Computed values

Q: What does r2SCAN+rVV10 give for C8H14 in #14?
A: The electron density of states mass is 4.6 m_e, the effective density of conduction states at 300 K is 2.5e+20 per cm³, the distance to the next conduction band is 0.00 eV, the hole mass is 3.2 m_e, the hole density of states mass is 7.3 m_e and the effective density of valence states at 300 K is 5e+20 per cm³.

Q: What does r2SCAN+rVV10 give for AgCl6LiTe in #163?
A: The electron density of states mass is 1.9 m_e, the effective density of conduction states at 300 K is 6.6e+19 per cm³, the distance to the next conduction band is 0.24 eV, the hole mass is 1.7 m_e, the hole density of states mass is 3.5 m_e and the effective density of valence states at 300 K is 1.7e+20 per cm³.

Q: What does r2SCAN+rVV10 give for Rb4AuHBr2 in P2/m?
A: The electron density of states mass is 0.90 m_e, the effective density of conduction states at 300 K is 2.1e+19 per cm³, the distance to the next conduction band is 0.24 eV, the hole mass is 11 m_e, the hole density of states mass is 9.5 m_e and the effective density of valence states at 300 K is 7.4e+20 per cm³.

Q: What does DFT-r2SCAN give for O12Pu3Rb2Sr in #2?
A: The electron density of states mass is 5.9 m_e, the effective density of conduction states at 300 K is 3.6e+20 per cm³, the distance to the next conduction band of its spin is 0.02 eV, the distance to the conduction bottom of the other spin is 0.05 eV, the hole mass is 16 m_e and the hole density of states mass is 9.3 m_e.

Task: estimate the r2SCAN+rVV10 result for C18H16 in #14.
Answer: electron density of states mass 6.9 m_e, effective density of conduction states at 300 K 4.5e+20 per cm³, distance to the next conduction band 0.00 eV, hole mass 7.4 m_e, hole density of states mass 7.0 m_e and effective density of valence states at 300 K 4.6e+20 per cm³

Task: estimate the r2SCAN+rVV10 result for BaY2Se4 in Cmcm.
Answer: electron density of states mass 0.55 m_e, effective density of conduction states at 300 K 1e+19 per cm³, distance to the next conduction band 0.18 eV, hole mass 1.1 m_e, hole density of states mass 1.7 m_e and effective density of valence states at 300 K 5.6e+19 per cm³

Task: estimate the r2SCAN+U+rVV10 result for KTiCl4 in C2/c.
Answer: electron density of states mass 3.5 m_e, effective density of conduction states at 300 K 1.6e+20 per cm³, distance to the next conduction band of its spin 0.01 eV, distance to the conduction bottom of the other spin 0.65 eV, hole mass 4.7 m_e and hole density of states mass 2.9 m_e

Task: estimate the DFT-r2SCAN result for InIr2SbTa2 in #122.
Answer: electron density of states mass 0.49 m_e, effective density of conduction states at 300 K 8.6e+18 per cm³, distance to the next conduction band 0.00 eV, hole mass 0.51 m_e, hole density of states mass 0.87 m_e and effective density of valence states at 300 K 2e+19 per cm³

Q: What does r2SCAN+U give for CrGeO6Ru in #102?
A: The electron density of states mass is 2.7 m_e, the effective density of conduction states at 300 K is 1.1e+20 per cm³, the distance to the next conduction band of its spin is 0.16 eV, the distance to the conduction bottom of the other spin is 1.92 eV, the hole mass is 2.3 m_e and the hole density of states mass is 4.8 m_e.

Q: What does DFT-r2SCAN give for F2O4Pb2S in #15?
A: The electron density of states mass is 2.5 m_e, the effective density of conduction states at 300 K is 1e+20 per cm³, the distance to the next conduction band is 0.17 eV, the hole mass is 1.2 m_e, the hole density of states mass is 2.9 m_e and the effective density of valence states at 300 K is 1.3e+20 per cm³.

Task: estimate the r2SCAN+rVV10 result for RbSrCdBr5 in C2/c.
Answer: electron density of states mass 0.44 m_e, effective density of conduction states at 300 K 7.3e+18 per cm³, distance to the next conduction band 0.75 eV, hole mass 3.6 m_e, hole density of states mass 3.3 m_e and effective density of valence states at 300 K 1.5e+20 per cm³

Q: What does r2SCAN+rVV10 give for Li2PbThSe4 in P2/m?
A: The electron density of states mass is 1.3 m_e, the effective density of conduction states at 300 K is 3.6e+19 per cm³, the distance to the next conduction band is 0.46 eV, the hole mass is 0.67 m_e, the hole density of states mass is 1.9 m_e and the effective density of valence states at 300 K is 6.6e+19 per cm³.

Q: What does r2SCAN+rVV10 give for ordered SrBr1.5Cl0.5 in #12?
A: The electron density of states mass is 0.41 m_e, the effective density of conduction states at 300 K is 6.5e+18 per cm³, the distance to the next conduction band is 0.49 eV, the hole mass is 6.2 m_e, the hole density of states mass is 5.7 m_e and the effective density of valence states at 300 K is 3.4e+20 per cm³.

Task: estimate the r2SCAN+U result for F4TlV in #11.
Answer: electron density of states mass 27 m_e, effective density of conduction states at 300 K 3.5e+21 per cm³, distance to the next conduction band of its spin 0.00 eV, hole mass 33 m_e, hole density of states mass 21 m_e and effective density of valence states at 300 K 2.3e+21 per cm³

Task: estimate the DFT-r2SCAN result for K2O2PtRb in #58.
Answer: electron density of states mass 5.7 m_e, effective density of conduction states at 300 K 3.4e+20 per cm³, distance to the next conduction band of its spin 0.00 eV, distance to the conduction bottom of the other spin 1.36 eV, hole mass 10 m_e and hole density of states mass 9.0 m_e

Q: What does DFT-r2SCAN give for weberite-type La3TaO7 in Cmcm?
A: The electron density of states mass is 4.0 m_e, the effective density of conduction states at 300 K is 2e+20 per cm³, the distance to the next conduction band is 0.03 eV, the hole mass is 2.2 m_e, the hole density of states mass is 3.7 m_e and the effective density of valence states at 300 K is 1.8e+20 per cm³.